1. monoclinic KV₅S₈ (space group C2/m), neutral vanadium vacancy (site 1 of 3), 28-site supercell, all Δμ = 0 relative to the elemental phases: PBEsol defect formation enthalpy ΔHf 3.0 eV
2. monoclinic TeS₂ (tellurium disulfide) (space group C2): r2SCAN+D3(BJ) crystal density 3.907 g/cc, ⟨dNN⟩ 2.207 Å, average nearest-neighbor distance around S (CN = 2) 2.270 Å, average nearest-neighbor distance around Te (CN = 2) 2.460 Å
3. Ag15In4Sn (space group P4/mmm), neutral In vacancy (site 2 of 2), 40-atom cell, from the pure elements: BEEF-vdW (remark: doubtful: it includes the strain energy of another functional's geometry) defect formation enthalpy ΔHf 0.3 eV
4. tetragonal LaTi₂Rh₂ (space group I4/mmm), neutral La-on-Ti antisite, 25-site supercell, all Δμ = 0 relative to the elemental phases: PET-OMat-S (machine-learned potential) defect formation enthalpy ΔHf 1.4 eV
5. trigonal KRhTe₂ (space group P-3m1): PBEsol (remark: without LO-TO splitting) top zone-centre optical mode 205 1/cm
6. tetragonal RhPtAg (space group P4/nmm), Ni replacing Pt, 12.5% Ni doping: HSEsol mean density of states in a window of roughly ±0.4 eV centred on EF 0.565 states/eV per atom
7. Cu2HfS2Se (space group C2/m), (100) surface, 9.2 Å film: HSE06 γ_surf 0.2 J/m2
8. tetragonal HfTi₂Si₂ (space group P4/mbm), (1 0 0) facet, 10.3-Å-thick slab: HSE06 calculated energy gap 0.0 eV
9. rhombohedral Sc₂PBi (space group R-3m), (11-20) facet, 3.8-Å-thick slab: PBEsol calculated direct band gap 0.613 eV
10. tetragonal CaWO₄ (calcium tungsten oxide) (space group I4₁/a), (1 0 1) facet, 9.5-Å-thick slab: vdW-DF-C09 electron affinity 1.5 eV
11. alpha-germanium monotelluride, Cr replacing Ge, 3.7% Cr doping: HSE06 net spin magnetisation per cell 4 μ_B, maximum local spin moment 3.820 μ_B
12. orthorhombic Pd₈Zn₂As (space group Immm), neutral Zn-on-Pd antisite (next to 8 Pd and 4 Zn), supercell of 33 atoms: HSE12 mean density of states in a window of roughly ±0.4 eV centred on EF 0.240 states/eV per atom
13. monoclinic Hf₉BiSi₅ (space group C2/m), far configuration: HSE06 mean density of states in a window of roughly ±0.4 eV centred on EF 0.449 states/eV per atom
14. trigonal BaMgAu₂Al₂ (space group P-3m1), (11-20) facet, 9.0-Å-thick slab: PET-MAD-S 1.6 (machine-learned potential) γ_surf 0.9 J/m2
15. monoclinic Mg₄Se₂IBr₃ (space group Cm): r2SCAN+D3(BJ) average nearest-neighbor distance around I (CN = 3) 2.858 Å, average nearest-neighbor distance around Br (CN = 3) 2.677 Å
16. Sc3Al3N2O6 (space group C2/m): evGW@r2SCAN calculated largest gap near EF 5.629 eV, calculated HOMO-LUMO energy gap ΔEHL 5.629 eV
17. hexagonal Zr₄C₂TeSe (space group P-6m2): PBEsol elastic modulus C33 292.6 GPa, elastic modulus C44 131.0 GPa, polycrystalline Poisson's ratio ν (Hill average) 0.223, longitudinal wave speed cL in a polycrystal 6.371 km s⁻¹, transverse elastic wave velocity in the polycrystal 3.804 km s⁻¹, Debye characteristic temperature from elastic data 489.6 K
18. triclinic Pb₃SnS₄ (space group P-1), neutral S-on-Sn antisite, 32-site supercell, all Δμ = 0 relative to the elemental phases: r2SCAN+SOC (remark: doubtful: it includes the strain energy of another functional's geometry) defect formation enthalpy ΔHf 1.2 eV
19. monoclinic ZrSe₃ (zirconium triselenide) (space group P2₁/m), Sn replacing Se (site 2 of 3), on 1 of 24 sublattice sites: vdW-DF-C09 calculated HOMO-LUMO energy gap ΔEHL 0.000 eV
20. orthorhombic La₂Au (space group Pnma), (0 0 1) facet, 4.7-Å-thick slab: HSE03 E_vac − EF 2.6 eV
21. monoclinic Ga₅AlN₆ (space group Pm), neutral N vacancy (site 6 of 6), supercell of 24 atoms: r²SCAN average outward breathing displacement of the defect's nearest neighbours -0.063 Å, maximum atomic displacement in the host lattice 0.097 Å
22. orthorhombic NiCu₃O₆ (space group Cmmm), H replacing O (4-fold site), on 1 of 18 sublattice sites: HSE06 (remark: doubtful: it includes the strain energy of another functional's geometry) energy of substitution 1.0 eV
23. Rb2TiBr4I2 (space group C2/m): PBEsol calculated energy gap 1.1 eV
24. NbRu3 (space group I4/mmm), Mn substituting for Ru (site 2 of 2), 1 in 24: r²SCAN energy of substitution 0.0 eV